Computed values

formula	system	method	remark	result
one F atom replacing one O atom in amorphous Ga-Zn oxide (Ga:Zn atomic ratio 1:1)	O site, pre-defect bonds to Ga of 1.88/1.88/1.97 Å, E_F = E_C, vs. ½F2 and ½O2	r²SCAN	a learned potential made the glass; not checked against measurements; one site in one model	E^f (q = +1) 0.27 eV; E^f (q = -1) 0.93 eV
HfCl4 on the bare nickel (111) surface	adsorbed without dissociation, 1.20/nm²	r2SCAN+rVV10	-	minimum Hf-Ni distance between adsorbate Hf and surface Ni 2.28 Å; minimum Cl-Ni distance between adsorbate Cl and surface Ni 2.41 Å; largest Hf-Cl bond length change, adsorbed minus free molecule 0.177 Å
peroxide center from intrinsic hole trapping (q = +2) in amorphous indium-gallium-zinc oxide with a metal atom ratio of 5:1:3	on atoms within a few Å of an O site at the top of the valence band, originally bonded to Zn at 1.98 Å, Ga at 1.99 Å, Zn at 2.16 Å, In at 2.16 Å	r²SCAN	a learned potential made the glass; not checked against measurements, and a related check on crystals missed; one site in one model; the holes would rather be in the valence band	(0/2+) CTL below the CBM 1.08 eV; (0/2+) CTL above the VBM -0.09 eV
C2H5 adsorbed on the N/Ti-terminated TiN(100) surface	-	rev-vdW-DF2	-	net QTAIM charge on the adsorbate -0.53 e; adsorbate-induced work function change, one adsorbate per 1.07 nm² 0.39 eV; maximum harmonic vibrational wavenumber of the adsorbate 2958 1/cm
pristine tungsten (110) surface	one impact of a neutral 15 eV Ar atom, θ_i = 0° from the normal, aim point 0.1 Å off the topmost W, impact parameter b = 0.10 Å (top W) and 1.48 Å (W, 2.1 Å deep), T_slab = 0 K, depth = 0 at the topmost host atom, positive downward	r2SCAN molecular dynamics	one trajectory, not a mean	E_kin of the projectile at 1.3 fs 15.02 eV; E_kin of the projectile at 8.9 fs 15.00 eV; E_kin of the projectile at 16.6 fs 14.90 eV; E_kin of the projectile at 24.3 fs 14.08 eV; E_kin of the projectile at 34.8 fs 2.19 eV; E_kin of the projectile at 36.4 fs 0.41 eV
Σ59 (553)[1-10] symmetric tilt grain boundary in CsCl-type IrAl	-	r²SCAN	not checked against measurements	work of separation, W_sep 3.42 J/m2
interstitial H in amorphous In-Ga-Zn oxide (In:Ga:Zn = 2:2:1)	mean over samples	HSE06 (relaxed in HSE06) + transition-state theory with r2SCAN prefactors	a learned potential made the glass; the activation energy is too high, to judge by measurements	base-10 logarithm of the defect diffusivity in cm²/s at 100 °C in the +1 charge state -18.4; base-10 logarithm of the defect diffusivity in cm²/s at 200 °C in the +1 charge state -14.8; base-10 logarithm of the defect diffusivity in cm²/s at 300 °C in the +1 charge state -12.4; base-10 logarithm of the defect diffusivity in cm²/s at 400 °C in the +1 charge state -10.8
CsCl-structured IrAl(110) with a thin Si3N4 capping layer made by melt-quenching	layer coverage 47 nm⁻², mean over 2 configurations, surface supercell area 101 Å²	r2SCAN + Boltzmann transport	this method missed its lab check on pure metals; a learned potential made the layer; a wider cell would probably scatter more	diffusivity of surface scattering, 1 - p (0 if perfectly specular) 0.467; surface-scattering contribution to the resistivity–thickness product per surface, thick-film limit, averaged over current directions 20.29 μΩ cm nm; surface-scattering contribution to the resistivity–thickness product per surface, thick-film limit, current along [001] 14.40 μΩ cm nm; surface-scattering contribution to the resistivity–thickness product per surface, thick-film limit, current along [1-10] 25.98 μΩ cm nm
In-Ga-Zn oxide (amorphous, 1:3:6 metal atomic ratio)	Zn atom (neighbours O at 1.91, 1.93, 1.99 and 2.05 Å; nearest metal Ga at 2.87 Å), quenched sample no. 4, free of defects	HSE06 ΔSCF on r2SCAN geometries	not checked against measurements; a learned potential made the glass	zinc 2p core-level binding energy minus its mean value in the film without defects -0.40 eV
MoO2Br2* + H* → MoO2Br* + HBr* on Si-terminated Mo3Si(110)	-	r2SCAN+rVV10//rev-vdW-DF2	this method puts whole depositions too far uphill	ΔE_r (each adsorbed species calculated separately) 1.11 eV
rock-salt AlN co-doped with 16.7 at.% Zn and 16.7 at.% Si (cation basis)	fully relaxed Al32Zn8Si8N48 supercell, one special quasi-random structure	r2SCAN+rVV10	-	unit-cell volume per cation site 16.68 Å3
gaseous Rh(SiH3)(CO)4⁺	doublet, cation of: tetracarbonyl(silyl)rhodium	ωB97X-D3(BJ)	-	Hirshfeld partial charge on rhodium 0.30 e; Hirshfeld charge on SiH3 0.09 e; minimum Hirshfeld charge on a single CO ligand 0.15 e; highest sum of the C and O Hirshfeld charges within one carbonyl ligand 0.16 e; Hirshfeld atomic spin population of rhodium 0.72; Hirshfeld spin population (N_α − N_β) of the SiH₃ moiety 0.04